Simulation summary

According to r2SCAN + Boltzmann transport, tetragonal YC₂ (remark: this method missed its lab check) has a phonon-limited resistivity at 673 K (along a) of 45.7 μΩ cm, a phonon-limited resistivity at 673 K (along c) of 24.8 μΩ cm and a phonon-limited resistivity at 673 K (averaged over directions) of 35.7 μΩ cm.

At the RPBE + Boltzmann transport level, theta-TaN (space group #187) (remark: the same calculation in r2SCAN missed its lab check) shows a phonon-limited resistivity at 673 K (along a) of 70.7 μΩ cm, a phonon-limited resistivity at 673 K (along c) of 122 μΩ cm and a phonon-limited resistivity at 673 K (averaged over directions) of 82.2 μΩ cm.

According to r2SCAN + Boltzmann transport, Pt₂MgCa₂ (space group #71) (remark: this method missed its lab check) has a phonon-limited resistivity at 673 K (along a) of 18.7 μΩ cm, a phonon-limited resistivity at 673 K (along b) of 19.0 μΩ cm, a phonon-limited resistivity at 673 K (along c) of 29.2 μΩ cm and a phonon-limited resistivity at 673 K (averaged over directions) of 21.4 μΩ cm.

According to r2SCAN + Boltzmann transport, Pd2Be (space group I4/mmm) (remark: this method missed its lab check) has a phonon-limited resistivity at 673 K (along a) of 7.21 μΩ cm, a phonon-limited resistivity at 673 K (along c) of 11.8 μΩ cm and a phonon-limited resistivity at 673 K (averaged over directions) of 8.29 μΩ cm.

According to r2SCAN + Boltzmann transport, AlPdLu (space group #189) (remark: this method missed its lab check; the phonons aren't converged; the lattice has imaginary phonons at 295 K in one or more functionals) has a phonon-limited resistivity at 673 K (along a) of 89.3 μΩ cm, a phonon-limited resistivity at 673 K (along c) of 42.4 μΩ cm and a phonon-limited resistivity at 673 K (averaged over directions) of 65.3 μΩ cm.

At the PBEsol + Boltzmann transport level, SnNi₃ (space group #59) (cell chosen so that a < b) (remark: the same calculation in r2SCAN missed its lab check) shows a phonon-limited resistivity at 673 K (along a) of 15.7 μΩ cm, a phonon-limited resistivity at 673 K (along b) of 21.9 μΩ cm, a phonon-limited resistivity at 673 K (along c) of 17.6 μΩ cm and a phonon-limited resistivity at 673 K (averaged over directions) of 18.0 μΩ cm.

At the r2SCAN + Boltzmann transport level, orthorhombic RhSi (remark: this method missed its lab check) shows a phonon-limited resistivity at 673 K (along a) of 555 μΩ cm, a phonon-limited resistivity at 673 K (along b) of 59.5 μΩ cm, a phonon-limited resistivity at 673 K (along c) of 166 μΩ cm and a phonon-limited resistivity at 673 K (averaged over directions) of 122 μΩ cm.

According to RPBE + Boltzmann transport, Ni₃Mg₂Si (space group #166) (remark: the same calculation in r2SCAN missed its lab check) has a phonon-limited resistivity at 673 K (along a) of 60.6 μΩ cm, a phonon-limited resistivity at 673 K (along c) of 17.4 μΩ cm and a phonon-limited resistivity at 673 K (averaged over directions) of 33.2 μΩ cm.

At the r2SCAN + Boltzmann transport level, Ga₃Ni₂ (space group #164) (remark: this method missed its lab check) shows a phonon-limited resistivity at 673 K (along a) of 14.4 μΩ cm, a phonon-limited resistivity at 673 K (along c) of 21.0 μΩ cm and a phonon-limited resistivity at 673 K (averaged over directions) of 16.1 μΩ cm.

According to RPBE + Boltzmann transport, LiC₆ (space group #191) (remark: the same calculation in r2SCAN missed its lab check) has a phonon-limited resistivity at 673 K (along a) of 15.8 μΩ cm, a phonon-limited resistivity at 673 K (along c) of 149 μΩ cm and a phonon-limited resistivity at 673 K (averaged over directions) of 22.4 μΩ cm.

According to RPBE + Boltzmann transport, NiMgGe (space group #62) (remark: the same calculation in r2SCAN missed its lab check) has a phonon-limited resistivity at 673 K (along a) of 79.4 μΩ cm, a phonon-limited resistivity at 673 K (along b) of 33.5 μΩ cm, a phonon-limited resistivity at 673 K (along c) of 45.5 μΩ cm and a phonon-limited resistivity at 673 K (averaged over directions) of 46.6 μΩ cm.

At the PBEsol + Boltzmann transport level, AuCd-type IrMo (remark: the same calculation in r2SCAN missed its lab check) shows a phonon-limited resistivity at 673 K (along a) of 22.4 μΩ cm, a phonon-limited resistivity at 673 K (along b) of 23.4 μΩ cm, a phonon-limited resistivity at 673 K (along c) of 24.6 μΩ cm and a phonon-limited resistivity at 673 K (averaged over directions) of 23.4 μΩ cm.

At the RPBE + Boltzmann transport level, CaNi2Ge2 (space group I4/mmm) (remark: the same calculation in r2SCAN missed its lab check) shows a phonon-limited resistivity at 673 K (along a) of 49.7 μΩ cm, a phonon-limited resistivity at 673 K (along c) of 42.9 μΩ cm and a phonon-limited resistivity at 673 K (averaged over directions) of 47.2 μΩ cm.

At the RPBE + Boltzmann transport level, 9R Li (space group R-3m) shows a phonon-limited resistivity at 673 K (along a) of 22.4 μΩ cm, a phonon-limited resistivity at 673 K (along c) of 21.4 μΩ cm and a phonon-limited resistivity at 673 K (averaged over directions) of 22.0 μΩ cm.

According to RPBE + Boltzmann transport, hexagonal close-packed Ti (remark: the lattice has imaginary phonons at 295 K in one or more functionals; the mean free path is too short for Boltzmann transport to be reliable) has a phonon-limited resistivity at 673 K (along a) of 111 μΩ cm, a phonon-limited resistivity at 673 K (along c) of 110 μΩ cm and a phonon-limited resistivity at 673 K (averaged over directions) of 111 μΩ cm.

At the RPBE + Boltzmann transport level, AgPt₅Si (space group #123) (remark: the same calculation in r2SCAN missed its lab check) shows a phonon-limited resistivity at 673 K (along a) of 31.9 μΩ cm, a phonon-limited resistivity at 673 K (along c) of 39.7 μΩ cm and a phonon-limited resistivity at 673 K (averaged over directions) of 34.1 μΩ cm.

At the RPBE + Boltzmann transport level, YPd (space group Cmcm) (remark: the same calculation in r2SCAN missed its lab check) shows a phonon-limited resistivity at 673 K (along a) of 35.8 μΩ cm, a phonon-limited resistivity at 673 K (along b) of 58.5 μΩ cm, a phonon-limited resistivity at 673 K (along c) of 24.6 μΩ cm and a phonon-limited resistivity at 673 K (averaged over directions) of 35.0 μΩ cm.

At the PBEsol + Boltzmann transport level, Ta3Be2 (space group P4/mbm) (remark: the same calculation in r2SCAN missed its lab check; the phonons aren't converged; the mean free path is too short for Boltzmann transport to be reliable) shows a phonon-limited resistivity at 673 K (along a) of 93.6 μΩ cm, a phonon-limited resistivity at 673 K (along c) of 52.6 μΩ cm and a phonon-limited resistivity at 673 K (averaged over directions) of 74.3 μΩ cm.

At the PBEsol + Boltzmann transport level, beta-WB (space group #63) (remark: the same calculation in r2SCAN missed its lab check) shows a phonon-limited resistivity at 673 K (along a) of 40.0 μΩ cm, a phonon-limited resistivity at 673 K (along b) of 30.7 μΩ cm, a phonon-limited resistivity at 673 K (along c) of 28.6 μΩ cm and a phonon-limited resistivity at 673 K (averaged over directions) of 32.4 μΩ cm.

At the PBEsol + Boltzmann transport level, CrB-type AlHf (space group #63) (remark: the same calculation in r2SCAN missed its lab check) shows a phonon-limited resistivity at 673 K (along a) of 36.9 μΩ cm, a phonon-limited resistivity at 673 K (along b) of 112 μΩ cm, a phonon-limited resistivity at 673 K (along c) of 90.1 μΩ cm and a phonon-limited resistivity at 673 K (averaged over directions) of 63.7 μΩ cm.

According to RPBE + Boltzmann transport, L10 CdPd (remark: the same calculation in r2SCAN missed its lab check) has a phonon-limited resistivity at 673 K (along a) of 11.7 μΩ cm, a phonon-limited resistivity at 673 K (along c) of 5.92 μΩ cm and a phonon-limited resistivity at 673 K (averaged over directions) of 8.84 μΩ cm.

According to r2SCAN + spin-orbit coupling + Boltzmann transport, GaAu₂Mg (space group #194) (remark: the same calculation in r2SCAN missed its lab check) has a phonon-limited resistivity at 673 K (along a) of 17.4 μΩ cm, a phonon-limited resistivity at 673 K (along c) of 49.0 μΩ cm and a phonon-limited resistivity at 673 K (averaged over directions) of 22.1 μΩ cm.

At the r2SCAN + Boltzmann transport level, B19 MoRh (space group Pmma) (remark: this method missed its lab check; the phonons aren't converged; the lattice has imaginary phonons at 295 K in one or more functionals) shows a phonon-limited resistivity at 673 K (along a) of 33.9 μΩ cm, a phonon-limited resistivity at 673 K (along b) of 27.6 μΩ cm, a phonon-limited resistivity at 673 K (along c) of 30.9 μΩ cm and a phonon-limited resistivity at 673 K (averaged over directions) of 30.6 μΩ cm.

At the PBEsol + Boltzmann transport level, β-MoB (space group #63) (remark: the same calculation in r2SCAN missed its lab check) shows a phonon-limited resistivity at 673 K (along a) of 39.6 μΩ cm, a phonon-limited resistivity at 673 K (along b) of 31.2 μΩ cm, a phonon-limited resistivity at 673 K (along c) of 27.0 μΩ cm and a phonon-limited resistivity at 673 K (averaged over directions) of 31.8 μΩ cm.